DFT results

gaseous GeH3(SiH3)⁻, doublet, anion of: (silyl)germane by ωB97X-D3(BJ) (remark: the ion is at best metastable) -> largest H-Ge-Si angle 140 degrees